Simulation summary

| Formula | Case | Functional | Remark | Quadrupole coupling C_Q of ¹⁷O [MHz] | Field-gradient asymmetry η |
|---|---|---|---|---|---|
| low-density a-InGaZnO₄ (ρ = 5.24 g/cm³) | O atom (bonded to 1 In and 2 Ga; 3.05 Å from the defect) at an O vacancy holding one H (charge +1; as H on metal; the missing O was bonded to 2 Ga and 1 Zn; nearest metals Ga at 1.7 Å, Zn at 1.8 Å, Ga at 2.8 Å, Zn at 3.4 Å and Ga at 3.7 Å) | r2SCAN | such values missed their lab check; a learned potential made the glass; the structure isn't a minimum in HSE06; includes a lasting rearrangement of the glass | 4.61 | 0.74 |